Calculated properties

Calculations on PbMnO3 (#148) with DFT (r2SCAN) yield an atomic volume of 15.8 Å^3/atom.
With r2SCAN+D4, we obtain for AlGeH3CO3 (R-3) a formation energy of -1.49 eV/atom.
Calculations on CsNb2Ir17 (#164) with DFT (r2SCAN) yield a mass density of 15.24 g/cc, a formation energy with respect to competing phases of 370 meV per atom, a cohesive energy per atom of 6.64 eV/atom and an electronic DOS g(EF) of 1.01 per eV per atom.
Calculations on SrYScHf2N5 (#186) with DFT (r2SCAN) yield a magnetic moment of 0.00 Bohr magnetons per atom.
With r2SCANh, we obtain for Cu15B16HSe31S (#1) an atomic volume of 16.7 Å^3/atom.
Calculations on MnSnTe2 (#166) with r2SCAN+rVV10 yield a formation energy with respect to competing phases of 54 meV per atom and an electronic DOS g(EF) of 0.04 per eV per atom.
With derived from HSE06, and from a hydrogen-like model (on r2SCAN's band mass), and from the study of a defect (r2SCAN, against HSE06's band edges), we obtain for phosphorus on the silicon site in Ge5Si67As6 (#8) a formation energy of the ionized donor at the CBM of -0.46 eV.
Calculations on the (010) surface of Zr2Se (#58) with DFT (r2SCAN) yield a work function of 3.55 eV.
With DFT (r2SCAN), we obtain for the (001) surface of NiIr2Zn2GeSb (#129) (slab: large) an Ead of H using r²SCAN of -0.38 eV, a ΔE_ads(CO) at the r²SCAN level of -0.03 eV and an atomic hydrogen adsorption energy minus CO adsorption energy from the r²SCAN meta-GGA of -0.35 eV.
With DFT (r2SCAN), we obtain for Na2BaCrO5 (I4/mcm) (remark: the magnetic order is undecided) a site magnetic moment (max.) of 0.08 Bohr magnetons, a magnetisation μ0M of 0.00 T, a magnitude of the spin polarization at the Fermi level of 94 % and an energy change from FM to the most stable non-FM ordering of 0.0 meV per magnetic atom.
Calculations on Ruddlesden-Popper Sr2CoO4 with DFT (r2SCAN) yield an atomic volume of 12.8 Å^3/atom.
With DFT (r2SCAN), we obtain for Na2ZrO3 (#15) a magnetic moment of 0.00 Bohr magnetons per atom.
Calculations on the (20-3) surface of Mo3Ni20B6 (#12) (no spin) with DFT (r2SCAN) yield a surface energy per unit area of 2.49 J m-2.
Calculations on ZnGa6Ge2S14 (#5) with hybrid DFT (HSE06) yield a theoretical direct gap Eg^dir of 2.87 eV and a theoretical band gap with SOC of 2.84 eV.
Calculations on the (101) surface of Fe3Al (#123) with DFT (r2SCAN) yield a work function of 4.14 eV.
With DFT (r2SCAN), we obtain for Ni4Pd2In2N (P4/mmm) a B0 of 170 GPa.